DFT results

Within PET-OMat-S+D3(BJ) (machine-learned potential), a 2D sheet of Cu2Te4BrCl (remark: doubtful: it relaxed to a cell whose proportions differ from the given one's by over 8%) is found to have an energy of mixing from CuTe2Cl and CuTe2Br as such sheets of 0.365 meV/atom.